| Crystal | System | Theory | Remark | Initial-state In 1s binding-energy shift (relative to its element's mean in the defect-free film) [eV] | Initial-state In 1s binding-energy shift (relative to the same atom without the defect) [eV] |
|---|---|---|---|---|---|
| low-density amorphous InGaZnO₄ (5.53 g/cm³) | In atom (bonded to 6 O; 3.89 Å from the defect) at an O vacancy holding one H (charge -1; as H on metal; the missing O was bonded to 2 In and 1 Zn; nearest metals Zn at 1.7 Å, In at 1.7 Å, In at 2.3 Å, Zn at 3.2 Å and In at 3.3 Å) | r2SCAN meta-GGA | not checked against measurements; a learned potential made the glass; metals trap two of the electrons, and in HSE06 such forms are almost never as stable as charge +1; without the cell's charged background, about 0.2 eV higher per unit of positive charge; with the core hole its sign may differ | -0.45 | -0.05 |
| a-InGaZnO (In:Ga:Zn = 2:1:2) | In atom (bonded to 5 O; 2.68 Å from the defect) at interstitial H (charge -1; as a hydroxyl; nearest metals Zn at 2.6 Å, In at 2.7 Å, In at 2.7 Å, In at 2.8 Å and Zn at 3.0 Å) | r2SCAN meta-GGA | not checked against measurements; a learned potential made the glass; metals trap two of the electrons, and in HSE06 such forms are almost never as stable as charge +1; includes a lasting rearrangement of the glass; without the cell's charged background, about 0.2 eV higher per unit of positive charge; with the core hole its sign may differ | 0.12 | 0.23 |
| a-InGaZnO (In:Ga:Zn = 5:1:3) | In atom (with a share of the trapped electrons; neighbours O at 2.08, 2.22, 2.28 and 2.59 Å; nearest metal In at 2.84 Å; 2.0 Å from the defect) at an O vacancy (charge 0; the missing O was bonded to 3 In and 1 Ga; nearest metals In at 2.0 Å, In at 2.1 Å, In at 2.3 Å, Ga at 2.6 Å and In at 3.5 Å) | r2SCAN meta-GGA | not checked against measurements; a learned potential made the glass; it may ionize in a larger cell; with the core hole its sign may differ | 0.37 | 0.44 |
| a-InGaZnO (In:Ga:Zn = 4:2:3) | In atom (bonded to 6 O; 3.63 Å from the defect) at interstitial H (charge -1; as H on metal; nearest metals Ga at 1.8 Å, In at 1.8 Å, Zn at 2.5 Å, In at 2.8 Å and Ga at 2.8 Å) | r2SCAN meta-GGA | not checked against measurements; a learned potential made the glass; usually not the lowest form at this charge; without the cell's charged background, about 0.2 eV higher per unit of positive charge; with the core hole its sign may differ | -0.57 | -0.23 |